- VSi2 (P6222), free-standing 0.46 nm diameter [2-1-10] nanowire, 6 atoms per repeat, as V2Si4, 300 K, current along the wire: r²SCAN (remark: not checked against measurements; magnetic here, unlike the bulk, perhaps spuriously; its moments gain little, and may vanish with more k-points; gapped, so only thermal carriers conduct and the value is very unsure) G_ball 0.000 G₀, ballistic conductance per unit area 0.000 ×10¹⁵ S/m², ratio of ballistic conductance per cross-sectional area to that of the bulk 0.000, conductivity relative to bulk at the same constant relaxation time 0.000
- Cu (Fm-3m, no. 225), isolated [110] nanowire with a diameter of 1.02 nm, made, periodic cell of 18 atoms, current parallel to the wire, at 300 K: RPBE on rescaled r2SCAN geometries (remark: not checked against measurements) ballistic conductance at E − EF = -0.2 eV 12.7 G₀, ballistic conductance at E − EF = -0.1 eV 11.5 G₀, ballistic conductance at E − EF = +0.1 eV 11.6 G₀, ballistic conductance at E − EF = +0.2 eV 11.6 G₀
- Pt (Fm-3m, no. 225), isolated [110] nanowire with a diameter of 1.72 nm, made, periodic cell of 43 atoms, current parallel to the wire, at 300 K: GGA-PBEsol (remark: not checked against measurements; the k-mesh may miscount a channel) G_ball 42.0 G₀, ballistic conductance per unit area 1.39 ×10¹⁵ S/m², ratio of ballistic conductance per cross-sectional area to that of the bulk 0.652, conductivity relative to bulk at the same constant relaxation time 0.449
- MoSi2 (I4/mmm), free-standing 0.47 nm diameter [110] nanowire, 6 atoms per repeat, as Mo2Si4, 300 K, current along the wire: PBEsol + non-self-consistent spin-orbit coupling on rescaled r2SCAN geometries (remark: not checked against measurements; partly reconstructed from the ideal cut; functionals differ widely on its moments; its moments gain little, and may vanish with more k-points; very sensitive to the Fermi level) G_ball 1.21 G₀, ballistic conductance per unit area 0.531 ×10¹⁵ S/m², ratio of ballistic conductance per cross-sectional area to that of the bulk 4.39, conductivity relative to bulk at the same constant relaxation time 2.86
- TaN (P-6m2, no. 187), isolated [0001] nanowire with a diameter of 0.44 nm, made, 4 atoms per unit cell, composition Ta2N2, T = 300 K, transport along the wire axis: r²SCAN (remark: not checked against measurements; magnetic here, unlike the bulk, perhaps spuriously) G_ball 1.55 G₀, ballistic conductance per unit area 0.806 ×10¹⁵ S/m², ratio of ballistic conductance per cross-sectional area to that of the bulk 34.1, conductivity relative to bulk at the same constant relaxation time 42.6, majority-spin fraction of the ballistic conductance 68 %
- NiSi (Pnma), free-standing 1 nm diameter [010] nanowire, 22 atoms per repeat, as Ni11Si11, 300 K, current along the wire: PBEsol on rescaled r2SCAN geometries (remark: not checked against measurements) ballistic conductance at E − EF = -0.2 eV 6.47 G₀, ballistic conductance at E − EF = -0.1 eV 6.95 G₀, ballistic conductance at E − EF = +0.1 eV 5.84 G₀, ballistic conductance at E − EF = +0.2 eV 6.97 G₀
- Au (Fm-3m), free-standing 0.47 nm diameter [111] nanowire, 7 atoms per repeat, 300 K, current along the wire: PBEsol on rescaled r2SCAN geometries (remark: not checked against measurements) ballistic conductance at E − EF = -0.2 eV 1.78 G₀, ballistic conductance at E − EF = -0.1 eV 1.99 G₀, ballistic conductance at E − EF = +0.1 eV 0.982 G₀, ballistic conductance at E − EF = +0.2 eV 0.217 G₀
- WC (P-6m2, no. 187), isolated [2-1-10] nanowire with a diameter of 0.43 nm, made, 4 atoms per unit cell, composition W2C2, T = 300 K, transport along the wire axis: PBEsol on rescaled r2SCAN geometries (remark: not checked against measurements; partly reconstructed from the ideal cut) G_ball 3.00 G₀, ballistic conductance per unit area 1.63 ×10¹⁵ S/m², ratio of ballistic conductance per cross-sectional area to that of the bulk 5.39, conductivity relative to bulk at the same constant relaxation time 6.99
- ScAl3 (Pm-3m, no. 221), isolated [110] nanowire with a diameter of 1.55 nm, made, 64 atoms per unit cell, composition Al48Sc16, T = 300 K, transport along the wire axis: PBEsol on rescaled r2SCAN geometries (remark: not checked against measurements) ballistic conductance at E − EF = -0.2 eV 9.79 G₀, ballistic conductance at E − EF = -0.1 eV 6.90 G₀, ballistic conductance at E − EF = +0.1 eV 8.18 G₀, ballistic conductance at E − EF = +0.2 eV 6.99 G₀
- IrSi (Pnma), free-standing 0.58 nm diameter [010] nanowire, 6 atoms per repeat, as Ir3Si3, 300 K, current along the wire: RPBE on rescaled r2SCAN geometries (remark: not checked against measurements; its moments gain little, and may vanish with more k-points) ballistic conductance at E − EF = -0.2 eV 2.43 G₀, ballistic conductance at E − EF = -0.1 eV 2.38 G₀, ballistic conductance at E − EF = +0.1 eV 1.96 G₀, ballistic conductance at E − EF = +0.2 eV 2.29 G₀
- WSi2 (I4/mmm), free-standing 0.95 nm diameter [110] nanowire, 24 atoms per repeat, as W8Si16, 300 K, current along the wire: RPBE on rescaled r2SCAN geometries (remark: not checked against measurements; partly reconstructed from the ideal cut) ballistic conductance at E − EF = -0.2 eV 2.89 G₀, ballistic conductance at E − EF = -0.1 eV 2.66 G₀, ballistic conductance at E − EF = +0.1 eV 2.69 G₀, ballistic conductance at E − EF = +0.2 eV 2.24 G₀
- Mo (Im-3m, no. 229), isolated [110] nanowire with a diameter of 0.6 nm, made, periodic cell of 8 atoms, current parallel to the wire, at 300 K: PBEsol + non-self-consistent spin-orbit coupling on rescaled r2SCAN geometries (remark: not checked against measurements; functionals differ widely on its moments; the k-mesh may miscount a channel) ballistic conductance at E − EF = -0.2 eV 3.89 G₀, ballistic conductance at E − EF = -0.1 eV 3.94 G₀, ballistic conductance at E − EF = +0.1 eV 2.73 G₀, ballistic conductance at E − EF = +0.2 eV 1.63 G₀
- TiSi2 (Fddd), free-standing 1.21 nm diameter [100] nanowire, with a the shortest axis and c the longest, 39 atoms per repeat, as Ti13Si26, 300 K, current along the wire: RPBE on rescaled r2SCAN geometries (remark: not checked against measurements; partly reconstructed from the ideal cut) G_ball 5.32 G₀, ballistic conductance per unit area 0.354 ×10¹⁵ S/m², ratio of ballistic conductance per cross-sectional area to that of the bulk 0.536, conductivity relative to bulk at the same constant relaxation time 0.192
- NbP (I41md, no. 109), isolated [100] nanowire with a diameter of 0.61 nm, made, 6 atoms per unit cell, composition Nb3P3, T = 300 K, transport along the wire axis: RPBE on rescaled r2SCAN geometries (remark: not checked against measurements) G_ball 4.98 G₀, ballistic conductance per unit area 1.32 ×10¹⁵ S/m², ratio of ballistic conductance per cross-sectional area to that of the bulk 21.4, conductivity relative to bulk at the same constant relaxation time 24.5
- TiN (Fm-3m, no. 225), isolated [110] nanowire with a diameter of 0.49 nm, made, 6 atoms per unit cell, composition Ti3N3, T = 300 K, transport along the wire axis: PBEsol on rescaled r2SCAN geometries (remark: not checked against measurements; very sensitive to the Fermi level) G_ball 1.22 G₀, ballistic conductance per unit area 0.505 ×10¹⁵ S/m², ratio of ballistic conductance per cross-sectional area to that of the bulk 0.398, conductivity relative to bulk at the same constant relaxation time 0.165, majority-spin fraction of the ballistic conductance 50 %
- Rh (Fm-3m, no. 225), isolated [110] nanowire with a diameter of 0.44 nm, made, periodic cell of 3 atoms, current parallel to the wire, at 300 K: RPBE on rescaled r2SCAN geometries (remark: not checked against measurements; the relaxation wasn't fully converged) G_ball 4.12 G₀, ballistic conductance per unit area 2.03 ×10¹⁵ S/m², ratio of ballistic conductance per cross-sectional area to that of the bulk 0.896, conductivity relative to bulk at the same constant relaxation time 0.763, majority-spin fraction of the ballistic conductance 61 %
- AlNi (Pm-3m, no. 221), isolated [111] nanowire with a diameter of 0.42 nm, made, 6 atoms per unit cell, composition Al3Ni3, T = 300 K, transport along the wire axis: RPBE on rescaled r2SCAN geometries (remark: not checked against measurements) ballistic conductance at E − EF = -0.2 eV 2.05 G₀, ballistic conductance at E − EF = -0.1 eV 2.74 G₀, ballistic conductance at E − EF = +0.1 eV 3.81 G₀, ballistic conductance at E − EF = +0.2 eV 3.96 G₀
- Al (Fm-3m, no. 225), isolated [110] nanowire with a diameter of 2.66 nm, made, periodic cell of 99 atoms, current parallel to the wire, at 300 K: r²SCAN (remark: not checked against measurements; the k-mesh may miscount a channel) ballistic conductance at E − EF = -0.2 eV 70.4 G₀, ballistic conductance at E − EF = -0.1 eV 70.9 G₀, ballistic conductance at E − EF = +0.1 eV 61.0 G₀, ballistic conductance at E − EF = +0.2 eV 66.9 G₀
- AlIr (Pm-3m, no. 221), isolated [111] nanowire with a diameter of 1.56 nm, made, 74 atoms per unit cell, composition Al37Ir37, T = 300 K, transport along the wire axis: RPBE on rescaled r2SCAN geometries (remark: not checked against measurements; the k-mesh may miscount a channel) G_ball 9.92 G₀, ballistic conductance per unit area 0.392 ×10¹⁵ S/m², ratio of ballistic conductance per cross-sectional area to that of the bulk 1.20, conductivity relative to bulk at the same constant relaxation time 0.471
- TaSi2 (P6222, no. 180), isolated [2-1-10] nanowire with a diameter of 0.48 nm, made, 6 atoms per unit cell, composition Ta2Si4, T = 300 K, transport along the wire axis: RPBE on rescaled r2SCAN geometries (remark: not checked against measurements; partly reconstructed from the ideal cut) ballistic conductance at E − EF = -0.2 eV 0.998 G₀, ballistic conductance at E − EF = -0.1 eV 0.955 G₀, ballistic conductance at E − EF = +0.1 eV 2.09 G₀, ballistic conductance at E − EF = +0.2 eV 3.36 G₀
- ZrN (Fm-3m, no. 225), isolated [110] nanowire with a diameter of 0.81 nm, made, 14 atoms per unit cell, composition Zr7N7, T = 300 K, transport along the wire axis: RPBE on rescaled r2SCAN geometries (remark: not checked against measurements) ballistic conductance at E − EF = -0.2 eV 2.91 G₀, ballistic conductance at E − EF = -0.1 eV 2.89 G₀, ballistic conductance at E − EF = +0.1 eV 1.62 G₀, ballistic conductance at E − EF = +0.2 eV 2.39 G₀
- NbSi2 (P6222, no. 180), isolated [2-1-10] nanowire with a diameter of 0.48 nm, made, 6 atoms per unit cell, composition Nb2Si4, T = 300 K, transport along the wire axis: RPBE on rescaled r2SCAN geometries (remark: not checked against measurements; partly reconstructed from the ideal cut) ballistic conductance at E − EF = -0.2 eV 0.995 G₀, ballistic conductance at E − EF = -0.1 eV 0.843 G₀, ballistic conductance at E − EF = +0.1 eV 1.29 G₀, ballistic conductance at E − EF = +0.2 eV 3.14 G₀
- MoP (P-6m2, no. 187), isolated [10-10] nanowire with a diameter of 0.81 nm, made, 20 atoms per unit cell, composition Mo10P10, T = 300 K, transport along the wire axis: r²SCAN (remark: not checked against measurements; partly reconstructed from the ideal cut; gapped, so only thermal carriers conduct and the value is very unsure; another spin state competes) G_ball 0.422 G₀, ballistic conductance per unit area 0.0635 ×10¹⁵ S/m², ratio of ballistic conductance per cross-sectional area to that of the bulk 0.107, conductivity relative to bulk at the same constant relaxation time 0.0191
- CoSi (P213), free-standing 0.75 nm diameter [111] nanowire, 32 atoms per repeat, as Co16Si16, 300 K, current along the wire: PBEsol on rescaled r2SCAN geometries (remark: not checked against measurements; partly reconstructed from the ideal cut; a lower magnetic state may have been missed) ballistic conductance at E − EF = -0.2 eV 1.36 G₀, ballistic conductance at E − EF = -0.1 eV 1.55 G₀, ballistic conductance at E − EF = +0.1 eV 1.41 G₀, ballistic conductance at E − EF = +0.2 eV 1.10 G₀
- TaP (I41md, no. 109), isolated [110] nanowire with a diameter of 0.92 nm, made, 20 atoms per unit cell, composition Ta10P10, T = 300 K, transport along the wire axis: r²SCAN (remark: not checked against measurements) G_ball 3.18 G₀, ballistic conductance per unit area 0.368 ×10¹⁵ S/m², ratio of ballistic conductance per cross-sectional area to that of the bulk 6.82, conductivity relative to bulk at the same constant relaxation time 5.60
- RuAl (Pm-3m), free-standing 0.44 nm diameter [111] nanowire, 6 atoms per repeat, as Al3Ru3, 300 K, current along the wire: RPBE on rescaled r2SCAN geometries (remark: not checked against measurements) G_ball 1.98 G₀, ballistic conductance per unit area 0.969 ×10¹⁵ S/m², ratio of ballistic conductance per cross-sectional area to that of the bulk 0.717, conductivity relative to bulk at the same constant relaxation time 0.551, majority-spin fraction of the ballistic conductance 49 %
- Ta (Im-3m), free-standing 0.83 nm diameter [110] nanowire, 14 atoms per repeat, 300 K, current along the wire: r²SCAN (remark: not checked against measurements; magnetic here, unlike the bulk, perhaps spuriously; functionals differ widely on its moments; very sensitive to the Fermi level) G_ball 3.21 G₀, ballistic conductance per unit area 0.459 ×10¹⁵ S/m², ratio of ballistic conductance per cross-sectional area to that of the bulk 0.270, conductivity relative to bulk at the same constant relaxation time 0.181, fraction of the ballistic conductance carried by the more conductive spin channel 52 %
- TaAs (I41md), free-standing 0.95 nm diameter [110] nanowire, 20 atoms per repeat, as Ta10As10, 300 K, current along the wire: PBEsol + non-self-consistent spin-orbit coupling on rescaled r2SCAN geometries (remark: not checked against measurements; partly reconstructed from the ideal cut) ballistic conductance at E − EF = -0.2 eV 1.95 G₀, ballistic conductance at E − EF = -0.1 eV 1.75 G₀, ballistic conductance at E − EF = +0.1 eV 1.89 G₀, ballistic conductance at E − EF = +0.2 eV 1.97 G₀
- Ru (P63/mmc, no. 194), isolated [10-10] nanowire with a diameter of 1.15 nm, made, periodic cell of 36 atoms, current parallel to the wire, at 300 K: r²SCAN (remark: not checked against measurements; magnetic here, unlike the bulk, perhaps spuriously; functionals differ widely on its moments) G_ball 7.15 G₀, ballistic conductance per unit area 0.533 ×10¹⁵ S/m², ratio of ballistic conductance per cross-sectional area to that of the bulk 0.379, conductivity relative to bulk at the same constant relaxation time 0.126, majority-spin fraction of the ballistic conductance 54 %
- PtSi (Pnma, no. 62), isolated [100] nanowire with a diameter of 0.74 nm, made, 16 atoms per unit cell, composition Pt8Si8, T = 300 K, transport along the wire axis: PBEsol + non-self-consistent spin-orbit coupling on rescaled r2SCAN geometries (remark: not checked against measurements; partly reconstructed from the ideal cut) ballistic conductance at E − EF = -0.2 eV 2.24 G₀, ballistic conductance at E − EF = -0.1 eV 1.62 G₀, ballistic conductance at E − EF = +0.1 eV 1.37 G₀, ballistic conductance at E − EF = +0.2 eV 2.32 G₀
- AlCo (Pm-3m, no. 221), isolated [111] nanowire with a diameter of 1.26 nm, made, 54 atoms per unit cell, composition Al27Co27, T = 300 K, transport along the wire axis: RPBE on rescaled PBEsol geometries (remark: not checked against measurements; functionals differ widely on its moments; the k-mesh may miscount a channel) G_ball 9.66 G₀, ballistic conductance per unit area 0.582 ×10¹⁵ S/m², ratio of ballistic conductance per cross-sectional area to that of the bulk 1.38, conductivity relative to bulk at the same constant relaxation time 0.681, majority-spin fraction of the ballistic conductance 44 %
- Ag (Fm-3m, no. 225), isolated [110] nanowire with a diameter of 1.51 nm, made, periodic cell of 30 atoms, current parallel to the wire, at 300 K: RPBE on rescaled r2SCAN geometries (remark: not checked against measurements) ballistic conductance at E − EF = -0.2 eV 19.8 G₀, ballistic conductance at E − EF = -0.1 eV 20.8 G₀, ballistic conductance at E − EF = +0.1 eV 22.0 G₀, ballistic conductance at E − EF = +0.2 eV 21.5 G₀